## amorphous indium-gallium oxide (2:1 In:Ga), O atom (of a hydroxyl; neighbours Ga at 1.90 Å (which has 5 O), In at 2.19 Å (5 O); H at 0.981 Å; 0.98 Å from the defect) at interstitial H (charge -1; as a hydroxyl; nearest metals Ga at 2.3 Å, Ga at 2.4 Å, In at 2.6 Å, In at 2.8 Å and Ga at 3.0 Å)
LAK on r2SCAN geometries results
remark: such values missed their lab check; a learned potential made the glass; it may ionize in a larger cell; metals trap two of the electrons, and in HSE06 such forms are almost never as stable as charge +1; includes a lasting rearrangement of the glass
¹⁷O QCC (C_Q): -5.75 MHz
electric-field-gradient (EFG) asymmetry η: 0.67

## amorphous 3:2:1 indium-gallium-zinc oxide, O atom (bonded to 1 In, 1 Ga and 2 Zn; 3.35 Å from the defect) at interstitial H (charge -1; as H on metal; nearest metals Zn at 1.7 Å, In at 2.0 Å, Ga at 3.0 Å, In at 3.3 Å and Zn at 3.4 Å)
DFT-r2SCAN results
remark: such values missed their lab check; a learned potential made the glass; usually not the lowest form at this charge; includes a lasting rearrangement of the glass
¹⁷O QCC (C_Q): -1.88 MHz
electric-field-gradient (EFG) asymmetry η: 0.40

## amorphous InGaZnO4 of low density (5.53 g/cm³), O atom (bonded to 2 Ga and 1 Zn; 2.85 Å from the defect) at interstitial H (charge +1; as a hydroxyl; nearest metals Zn at 2.4 Å, Ga at 2.7 Å, Zn at 2.8 Å, Ga at 2.8 Å and Zn at 2.9 Å)
DFT-r2SCAN results
remark: such values missed their lab check; a learned potential made the glass
¹⁷O QCC (C_Q): 5.73 MHz
electric-field-gradient (EFG) asymmetry η: 0.27

## amorphous In-Ga-Zn oxide (In:Ga:Zn = 1:4:1), O atom (bonded to 2 Ga and 1 Zn; to 3 Ga and 1 Zn without the defect; 3.08 Å from the defect) at interstitial H (charge -1; as a hydroxyl; nearest metals Ga at 2.2 Å, Ga at 2.7 Å, Ga at 2.7 Å, Ga at 2.8 Å and In at 3.0 Å)
DFT-r2SCAN results
remark: such values missed their lab check; a learned potential made the glass; metals trap two of the electrons, and in HSE06 such forms are almost never as stable as charge +1; includes a lasting rearrangement of the glass
¹⁷O QCC (C_Q): -3.18 MHz
electric-field-gradient (EFG) asymmetry η: 0.33

## amorphous gallium-zinc oxide (2:1 Ga:Zn), O atom (bonded to 2 Ga and 1 Zn at 1.81 to 1.91 Å), melt-quench model no. 7, without defects
HSE06 on r2SCAN geometries results
remark: such values missed their lab check; a learned potential made the glass
¹⁷O QCC (C_Q): 5.64 MHz

## amorphous indium-gallium oxide (1:2 In:Ga), O atom (bonded to 3 Ga; 3.90 Å from the defect) at an O vacancy with two H 3.5 and 4.1 Å away (charge 0; as two H on metals; the missing O was bonded to 1 In and 2 Ga; the metals nearest to the vacant site are Ga at 2.0 Å, In at 2.0 Å, Ga at 2.3 Å, In at 3.0 Å and In at 3.5 Å)
HSE06 on r2SCAN geometries results
remark: such values missed their lab check; a learned potential made the glass
¹⁷O QCC (C_Q): 6.78 MHz

## amorphous In-Ga-Zn oxide (In:Ga:Zn = 1:2:1), O atom (bonded to 1 In, 2 Ga and 1 Zn at 1.89 to 2.16 Å), defect-free, quenched sample 6
DFT-r2SCAN results
remark: such values missed their lab check; a learned potential made the glass
¹⁷O QCC (C_Q): -2.66 MHz
electric-field-gradient (EFG) asymmetry η: 0.80

## amorphous In-Ga-Zn oxide (In:Ga:Zn = 2:3:1), O atom (bonded to 2 Ga and 1 Zn; 2.89 Å from the defect) at an O vacancy (charge 0; the missing O was bonded to 2 Ga and 1 Zn; nearest metals Ga at 1.6 Å, Ga at 1.7 Å, Zn at 2.7 Å, Ga at 3.4 Å and Zn at 3.5 Å)
LAK on r2SCAN geometries results
remark: such values missed their lab check; a learned potential made the glass
¹⁷O QCC (C_Q): 5.58 MHz

## amorphous gallium-zinc oxide (1:1 Ga:Zn), O atom (bonded to 1 Ga and 2 Zn; to 1 Ga and 3 Zn without the defect; 2.71 Å from the defect) at an O vacancy (charge +2; the missing O was bonded to 2 Ga and 1 Zn; nearest metals Zn at 2.1 Å, Ga at 2.1 Å, Ga at 2.5 Å, Ga at 3.1 Å and Ga at 3.7 Å)
LAK on r2SCAN geometries results
remark: such values missed their lab check; a learned potential made the glass; includes a lasting rearrangement of the glass
¹⁷O QCC (C_Q): 4.12 MHz

## amorphous 2:1:3 indium-gallium-zinc oxide, O atom (bonded to 1 In, 1 Ga and 1 Zn; 3.00 Å from the defect) at an O vacancy holding one H (charge -1; as H on metal; the missing O was bonded to 2 In and 2 Zn; nearest metals In at 1.4 Å, In at 2.3 Å, Zn at 2.4 Å, Zn at 3.1 Å and Zn at 3.1 Å)
DFT-r2SCAN results
remark: such values missed their lab check; a learned potential made the glass; it may ionize in a larger cell; metals trap two of the electrons, and in HSE06 such forms are almost never as stable as charge +1
¹⁷O QCC (C_Q): 4.86 MHz
electric-field-gradient (EFG) asymmetry η: 0.28

## amorphous In-Ga oxide (In:Ga = 1:5), O atom (bonded to 1 In and 2 Ga at 1.85 to 2.18 Å), defect-free, quenched sample 6
HSE06 on r2SCAN geometries results
remark: such values missed their lab check; a learned potential made the glass
¹⁷O QCC (C_Q): 5.54 MHz

## amorphous 3:1:1 indium-gallium-zinc oxide, O atom (bonded to 4 In; 3.66 Å from the defect) at interstitial H (charge +1; as a hydroxyl; nearest metals In at 2.6 Å, Ga at 2.7 Å, In at 2.7 Å, In at 2.8 Å and In at 2.8 Å)
DFT-r2SCAN results
remark: such values missed their lab check; a learned potential made the glass
¹⁷O QCC (C_Q): 4.08 MHz
electric-field-gradient (EFG) asymmetry η: 0.46

## amorphous gallium-zinc oxide (5:1 Ga:Zn), O atom (bonded to 3 Ga; 3.93 Å from the defect) at an O vacancy holding one H (charge +1; as H on metal; the missing O was bonded to 3 Ga; nearest metals Ga at 1.9 Å, Ga at 2.0 Å, Ga at 2.1 Å, Ga at 3.0 Å and Ga at 3.5 Å)
DFT-r2SCAN results
remark: such values missed their lab check; a learned potential made the glass
¹⁷O QCC (C_Q): 5.02 MHz
electric-field-gradient (EFG) asymmetry η: 0.43

## amorphous indium-zinc oxide (1:5 In:Zn), O atom (bonded to 4 Zn; to 3 Zn without the defect; 3.35 Å from the defect) at an O vacancy holding one H (charge -1; as H on metal; the missing O was bonded to 1 In and 3 Zn; nearest metals Zn at 1.7 Å, Zn at 1.9 Å, In at 2.1 Å, Zn at 2.6 Å and Zn at 2.9 Å)
DFT-r2SCAN results
remark: such values missed their lab check; a learned potential made the glass; it may ionize in a larger cell; metals trap two of the electrons, and in HSE06 such forms are almost never as stable as charge +1
¹⁷O QCC (C_Q): -2.71 MHz
electric-field-gradient (EFG) asymmetry η: 0.69

## amorphous gallium-zinc oxide (1:5 Ga:Zn), O atom (bonded to 4 Zn; 3.59 Å from the defect) (the higher in coupling of 2 such) at interstitial H (charge -1; as a hydroxyl; nearest metals Zn at 2.3 Å, Zn at 2.5 Å, Zn at 2.8 Å, Zn at 3.0 Å and Zn at 3.4 Å)
DFT-r2SCAN results
remark: such values missed their lab check; a learned potential made the glass; metals trap two of the electrons, and in HSE06 such forms are almost never as stable as charge +1; includes a lasting rearrangement of the glass
¹⁷O QCC (C_Q): 2.48 MHz
electric-field-gradient (EFG) asymmetry η: 0.72

## amorphous indium-zinc oxide (1:2 In:Zn), O atom (bonded to 1 In and 3 Zn; 3.68 Å from the defect) at interstitial H (charge +1; as a hydroxyl; nearest metals Zn at 2.2 Å, In at 2.5 Å, In at 2.7 Å, Zn at 2.8 Å and Zn at 2.9 Å)
HSE06 on r2SCAN geometries results
remark: such values missed their lab check; a learned potential made the glass
¹⁷O QCC (C_Q): -3.15 MHz

## amorphous 1:3:6 indium-gallium-zinc oxide, O atom (bonded to 1 Ga and 2 Zn; 2.69 Å from the defect) at an O vacancy with one H 4.0 Å away (charge -1; as H on metal; the missing O was bonded to 2 Ga and 2 Zn; the metals nearest to the vacant site are Ga at 1.3 Å, Zn at 1.8 Å, Zn at 2.0 Å, Zn at 3.1 Å and Ga at 3.6 Å)
DFT-r2SCAN results
remark: such values missed their lab check; a learned potential made the glass; metals trap two of the electrons, and in HSE06 such forms are almost never as stable as charge +1; includes a lasting rearrangement of the glass
¹⁷O QCC (C_Q): 5.59 MHz
electric-field-gradient (EFG) asymmetry η: 0.48

## amorphous In-Ga-Zn oxide (In:Ga:Zn = 2:1:2), O atom (bonded to 3 In and 1 Zn; 3.46 Å from the defect) at interstitial H (charge -1; as a hydroxyl; nearest metals Zn at 2.4 Å, Zn at 2.5 Å, In at 2.7 Å, In at 2.9 Å and In at 3.0 Å)
LAK on r2SCAN geometries results
remark: such values missed their lab check; a learned potential made the glass; it may ionize in a larger cell; metals trap two of the electrons, and in HSE06 such forms are almost never as stable as charge +1; includes a lasting rearrangement of the glass; the sign means little, as η is near 1
¹⁷O QCC (C_Q): -2.57 MHz